Simulation summary

With PBE, we obtain for the (110) facet of BaCuInH6 (F-43m, no. 216) (t_film = 8.1 Å) an average DOS within approximately ±0.2 eV of the Fermi level of 0.190 states/eV per atom.

Calculations on the (010) facet of B3SbAs2 (Imm2, no. 44) (t_film = 10.5 Å) with r2SCAN yield a calculated min. direct gap of 1.436 eV.

Calculations on a neutral Cu interstitial in Zn4SnSiO8 (I-4, no. 82) (periodic cell with 28 atoms) with PBEsol+D3(BJ) yield a calculated width of the largest electronic gap close to E_F of 0.639 eV and a calculated energy separation between the highest filled and lowest empty states of 0.000 eV.

With PBEsol, we obtain for the (11-20) facet of Cd3SSeTe (P3m1, no. 156) (t_film = 8.7 Å) an electron affinity of 4.20 eV.

Calculations on the (110) facet of LuTiN2 (P4/mmm, no. 123) (t_film = 4.5 Å) with PBE yield a work function Φ of 1.91 eV.

With r2SCAN, we obtain for TiSi (Cmmm, no. 65) an average DOS within approximately ±0.2 eV of the Fermi level of 0.505 states/eV per atom and a mean Fermi velocity ⟨v_F⟩ of 4.753 10⁵ m/s.

With PBEsol, we obtain for YSc2N3 (Immm, no. 71) an a-axis length of 3.250 Å, a lattice parameter b of 4.629 Å, a c of 9.775 Å, a volumetric mass density of 4.988 g/cc, a ⟨d_NN⟩ of 2.257 Å and a shortest interatomic distance of 2.229 Å.

With r2SCAN, we obtain for CSi3 (R-3, no. 148) (remark: doubtful: the cells may differ in a second way, such as a distortion that only some of them made, so their differences needn't come from the stated change) a volume per atom of 13.5 Å^3/atom.